{"formula": "monoclinic AgBiCl4", "sg": "C2/c", "xc": "r²SCAN shifted to the HSE06 gap + spin-orbit coupling", "refractive index at 589 nm approximately along c*": 2.14, "principal refractive index at 589 nm (9° from a)": 2.21, "refractive index nb at 589 nm": 2.28}
{"formula": "triclinic AmF6Na2", "sg": "P-1", "xc": "r2SCAN meta-GGA", "spacing between the uppermost valence band and the next one of like spin [eV]": 0.04, "energy spacing ΔE between the α- and β-spin valence-band tops [eV]": 1.38}
{"formula": "monoclinic Cd2Mg2Se3Te", "sg": "C2", "xc": "r²SCAN+rVV10", "first-order pressure coefficient of the electronic gap [meV/GPa]": 62.0, "calculated dE_g/d ln V [eV]": -3.02, "calculated derivative of the smallest direct gap with respect to ln V [eV]": -3.02, "inverse volume compressibility [GPa]": 48.8}
{"formula": "orthorhombic Br5CuGeK2", "sg": "Cmc21", "xc": "r²SCAN+rVV10", "first-neighbor distance r(Cu–Br) [Å]": 2.37, "first-neighbor distance r(Ge–Br) [Å]": 2.63, "first-neighbor distance r(K–Br) [Å]": 3.17}
{"formula": "monoclinic Ba6BiI3Te2", "sg": "C2/m", "xc": "r²SCAN+rVV10", "G [GPa]": 14.6, "Young's modulus E [GPa]": 37.3, "ν": 0.27, "theoretical density [g cm⁻³]": 5.33, "inverse volume compressibility [GPa]": 27.4, "universal anisotropy factor AU": 3.0}
{"formula": "triclinic C8H15ClN4O3", "sg": "P-1", "xc": "r2SCAN meta-GGA", "r2SCAN gap without SOC [eV]": 2.49}
{"formula": "monoclinic Cu3Ga2Pt4", "sg": "C2/m", "xc": "r2SCAN meta-GGA", "resistivity × MFP, worst axis [×10⁻¹⁶ Ω m²]": 24.2}
{"formula": "tetragonal Ca2IrPd3Sn4", "sg": "P-4m2", "xc": "r2SCAN meta-GGA", "G [GPa]": 24.1, "Young's modulus E [GPa]": 66.5, "ν": 0.38, "theoretical density [g cm⁻³]": 8.10, "inverse volume compressibility [GPa]": 85.9, "universal anisotropy factor AU": 0.37}